formula; symmetry; system; theory; remark; result
Co5Pd4; #139; -; PBEsol+DMFT; -; calculated electronic band gap 0.0 eV
gallium vanadate (GaVO4); #12; -; SCAN; doubtful; CBM effective mass 1.80 m0
CrFe3Te4; #215; -; GGA-PBEsol; -; "DOS within ~0.2 eV of EF 1.228 states/eV per atom; spin polarization near EF -58.98 %; max. atomic spin moment ms 2.261 μ_B"
As3SSc4; #65; -; HISS; -; DOS within ~0.2 eV of EF 0.182 states/eV per atom
Al2N4SnZn; #6; -; r2SCAN+rVV10; -; calculated smallest direct gap 1.198 eV
C8NbSi4TaW2; #8; -; r2SCAN meta-GGA; -; "volumetric mass density 7.436 g cm⁻³; ⟨dNN⟩ 1.940 Å; unit cell dimension a 22.77 Å; b 3.149 Å; length of lattice vector c 5.453 Å; interaxial angle β in the conventional cell 103.8 deg"
CdMg2O6Sn3; #8; [100]–[010] shear strain: +6.75%; rev-vdW-DF2; -; "directional harmonic mean hole mass ⟨1/mh*⟩⁻¹ 0.883 m0; strain energy 1.715 meV per atom; shear stress 0.478 GPa"
Mn4NiTa5; #123; at p = 12 GPa; r2SCAN meta-GGA; -; DOS within ~0.2 eV of EF 0.543 states/eV per atom
CaRhN; P42/mmc; -; r2SCAN meta-GGA; -; "n(193 nm) 1.606; 193 nm extinction coefficient 1.254"
CdSn5Te6; #12; +3% biaxial strain parallel to (001); r2SCAN meta-GGA; -; volume per atom 32 A^3/atom
F3O3SeTl3; #160; -; SevenNet-0 (machine-learned potential); -; volume per atom 18 A^3/atom
Ru2Sb3; #167; -; GGA-PBEsol; without LO-TO splitting; highest Γ-point phonon frequency 239 cm-1
BiO2SbSe; #65; -; MS1; -; enthalpy of formation -0.9 eV atom⁻¹
Fe2Co5Ni2Si; P4/mmm; -; DFT-LDA; -; enthalpy of formation -0.1 eV atom⁻¹
Mo3Se7TaTe; #156; -; r2SCAN+D3(BJ); -; DOS within ~0.4 eV of EF 0.225 states/eV per atom
PtV; #123; fixed PtMn cell; AM05; -; DOS within ~0.4 eV of EF 0.958 states/eV per atom